monoclinic Ti$_{3}$VO$_{6}$ in Pm, monoclinic, Vac$_\text{Ti}^{0}$ (site 2 of 3), 30-atom supercell
functional: DFT-PBEsol
remark: doubtful
mean radial displacement of the defect's first coordination shell (positive outward): 0.059 Å
maximum host-atom displacement: 0.331 Å

LaGaSe2 in C2, neutral Ga vacancy, 32-atom cell
functional: DFT-r2SCAN
mean radial displacement of the defect's first coordination shell (positive outward): 0.028 Å
maximum host-atom displacement: 0.177 Å

Ga4PAs2Sb in Pm, neutral Sb-on-As antisite (site 1 of 2), 32-atom cell
functional: DFT-r2SCAN
mean radial displacement of the defect's first coordination shell (positive outward): 0.126 Å
maximum host-atom displacement: 0.140 Å

trigonal CoAl$_{6}$Si$_{2}$ in P31m, trigonal, V$_\text{Si}^{0}$, 27-atom supercell
functional: DFT-r2SCAN
mean radial displacement of the defect's first coordination shell (positive outward): -0.043 Å
maximum host-atom displacement: 0.152 Å

monoclinic Ti$_{5}$VC$_{3}$N$_{3}$ in Pm, monoclinic, Vac$_\text{C}^{0}$ (next to 5 Ti and 1 V), 24-atom supercell
functional: DFT-r2SCAN
mean radial displacement of the defect's first coordination shell (positive outward): 0.110 Å
maximum host-atom displacement: 0.234 Å

monoclinic LiBi$_{4}$Nb$_{3}$O$_{14}$ in C2/c, monoclinic, V$_\text{Bi}^{0}$ (7-fold site), 44-atom supercell
functional: DFT-HSE06
mean radial displacement of the defect's first coordination shell (positive outward): 0.250 Å
maximum host-atom displacement: 1.052 Å

Ba4ScNb3O12 in Im-3m, neutral Ba vacancy, 40-atom cell
functional: DFT-r2SCAN
mean radial displacement of the defect's first coordination shell (positive outward): 0.064 Å
maximum host-atom displacement: 0.090 Å

cubic PtGaGe in F$\bar{4}$3m, cubic, V$_\text{Ga}^{0}$, 24-atom supercell
functional: DFT-r2SCAN
mean radial displacement of the defect's first coordination shell (positive outward): 0.048 Å
maximum host-atom displacement: 0.074 Å

Ti2NbSn in Ama2, neutral Ti vacancy (site 1 of 2), 32-atom cell
functional: DFT-r2SCAN
mean radial displacement of the defect's first coordination shell (positive outward): 0.008 Å
maximum host-atom displacement: 0.191 Å

rhombohedral La$_{3}$Ag$_{2}$Al$_{7}$ in R$\bar{3}$m, rhombohedral, V$_\text{Al}^{0}$ (6-fold site), 48-atom supercell
functional: DFT-r2SCAN
mean radial displacement of the defect's first coordination shell (positive outward): 0.022 Å
maximum host-atom displacement: 0.096 Å

tetragonal Rh$_{5}$NiS$_{8}$ in I$\bar{4}$m2, tetragonal, Ni$_\text{S}^{0}$ (next to 1 Ni and 3 Rh), 28-atom supercell
functional: DFT-r2SCAN
mean radial displacement of the defect's first coordination shell (positive outward): 0.088 Å
maximum host-atom displacement: 0.344 Å

trigonal ZnO in P3m1, trigonal, V$_\text{Zn}^{0}$ (site 1 of 6), 36-atom supercell
functional: DFT-r2SCAN
mean radial displacement of the defect's first coordination shell (positive outward): 0.263 Å
maximum host-atom displacement: 0.274 Å